Simulation summary

We ran PBEsol+SOC on WCo (Pm-3m, cubic) (remark: not the ground state) and found that its net magnetic moment μ is 0.70 Bohr magnetons per atom.

We ran PBEsol on MnRuRhGa (R3m) (at 6 GPa) and found that its net magnetic moment μ is 0.00 Bohr magnetons per atom.

We ran HSE12s on Al4CoNb2 (Cm, monoclinic) and found that its net magnetic moment μ is 0.27 Bohr magnetons per atom.

We ran r²SCAN+SOC on FeKF6 (R-3, rhombohedral) and found that its net magnetic moment μ is 0.37 Bohr magnetons per atom.